Simulation summary

An ordered monolayer of the thiol C12H23F3S (R-SH → RS* + ½ H2, R = 12,12,12-trifluorododecyl) on (110) face of bare molybdenum (4.09 molecules/nm², 2 per cell) was studied in rev-vdW-DF2 (remark: not checked against measurements), where its energy of reaction per attached molecule starting from the unfunctionalised substrate and the gas (negative if downhill) equals -3.47 eV, its monolayer formation energy per unit area from the uncoated surface and the gas (negative if favourable) equals -14.2 eV/nm² and its work function Φ of the uncoated substrate equals 4.84 eV.
Within rev-vdW-DF2, an ordered monolayer of the carboxylic acid C19H38O2 (R-COOH → RCOO* + ½ H2, R = octadecyl) on bare Cu(100) (4.51 molecules per nm², 2 per cell) (remark: not checked against measurements) is found to have an energy of reaction per attached molecule starting from the unfunctionalised substrate and the gas (negative if downhill) of -2.41 eV, a monolayer formation energy per unit area from the uncoated surface and the gas (negative if favourable) of -10.9 eV/nm² and a work function Φ of the uncoated substrate of 4.81 eV.